Q: What does PBEsol ΔSCF on r2SCAN+rVV10 geometries give for a surface O atom (bonded to H and Si, and to Al of the adsorbate; donating an H bond to O; 1.3 Å below the adsorbate-free surface's top heavy atom) beside intact adsorbed AlEt3 on amorphous SiO2 with 4.1 OH per nm² (coverage 0.69 per nm²) (remark: its lab check passed, but had no case like this; one small patch, and a learned potential made the glass; the surface is metastable, as it has a lower form; at best metastable, as a reacted form is lower)?
A: The BE(O 1s) relative to E_vac of the surface prior to adsorption (single-line experimental calibration) is 539.21 eV and the binding energy offset of the oxygen 1s photoemission peak from the substrate's own peak is 1.05 eV.

Q: What does PBEsol ΔSCF on r2SCAN+rVV10 geometries give for a surface O atom (bonded to H and Al, and to Si of the adsorbate; donating an H bond to O; 0.3 Å above the adsorbate-free surface's top heavy atom) beside intact adsorbed SiCl2 on hydroxylated α-Al2O3(0001) surface with 15.3 bridging OH groups per nm² (coverage 0.73 per nm²) (remark: its lab check passed, but had no case like this)?
A: The BE(O 1s) relative to E_vac of the surface prior to adsorption (single-line experimental calibration) is 536.51 eV and the binding energy offset of the oxygen 1s photoemission peak from the substrate's own peak is 2.17 eV.

Task: estimate the PBEsol ΔSCF on r2SCAN+rVV10 geometries result for a surface O atom (bonded to Hf, and to Hf of the adsorbate; accepting an H bond from O; level with the adsorbate-free surface's top heavy atom) beside the adsorbed product of the step O-H* + Hf(MeCp)2Me(OMe) → O-Hf(MeCp)Me(OMe)* + MeCpH on hydroxylated monoclinic HfO2(-111), with 2.3 terminal OH and 2.3 bridging OH per nm² (coverage 0.76 per nm²) (remark: its lab check passed, but had no case like this; the product may have lower forms).
Answer: BE(O 1s) relative to E_vac of the surface prior to adsorption (single-line experimental calibration) 534.92 eV and binding energy offset of the oxygen 1s photoemission peak from the substrate's own peak -0.43 eV